Calculated properties

compound	symmetry	system	theory	remark	result
ionization equilibrium [Co(C6H6O7)(H2O)3]⁺ ⇌ H⁺ + [Co(C6H5O7)(H2O)3] in aqueous media	-	ligand, in any protonation state: citrate	r2SCAN-D4/SMD//B3LYP-D4 with no outer waters and a literature proton hydration energy	the same calculation in ωB97M-V/SMD missed its lab check; the method's mean absolute error on like measurements is 4.0 log units; a species may have a lower form	pK_a at 25 °C -4.5
amorphous In-Zn-O with In:Zn = 1:2	-	O atom (of those within 4 Å) whose 1s level changes most at an O vacancy (charge 0)	LAK with a full core hole on r2SCAN geometries	such values missed their lab check; a learned potential made the glass; some sites may ionize in a larger cell; some sites aren't minima in HSE06; some sites include a lasting rearrangement of the glass	center of gravity of the O K-edge absorption between 528 and 548 eV, averaged over the 3 sites with 1 In and 2 Zn nearest neighbors (1 eV broadening, calibrated against the experimental ZnO peak) 538.47 eV; center of gravity of the O K-edge absorption between 528 and 548 eV, averaged over the 9 sites with 1 In and 3 Zn nearest neighbors (1 eV broadening, calibrated against the experimental ZnO peak) 538.47 eV; site-averaged O K-edge onset shift ΔE_onset (26 sites, relative to the same atom in the defect-free cell) -0.28 eV; lowest value over 26 sites of the oxygen K-edge X-ray absorption onset shift, referenced to the same atom without the defect -0.76 eV; chemical shift of the O K absorption edge onset relative to the same atom with no defect (top of the range over 26 sites) 0.41 eV; spread (1 s.d.) of the X-ray absorption onset shift at the oxygen K edge among 26 sites 0.26 eV
the reactant complex of the gas-phase oxidative addition Ru(acac)2(CO) + CH3OH → RuH(CH3O)(acac)2(CO)	-	singlet; acac: acetylacetonate	ωB97X-D3(BJ)	-	entropy difference ΔS vs. free reactants (298 K, 1 bar) -151.5 J/(mol K); Hirshfeld charge of the first reactant fragment -0.18 e
cubic O3Y2	Ia-3, cubic	vacancy–Si complex (v_Y–Si_Y), q = -1, S = 1/2, 6-fold and 6-fold coordinated Y sites with mean O–Y distances of 2.28 and 2.28 Å, approximate C1 symmetry	r2SCAN on HSE06 geometries	this charge is never the stable one	total spin population on the O atoms 1.03 electrons; total spin population on the Si atoms 0.00 electrons; total spin population on the Y atoms -0.02 electrons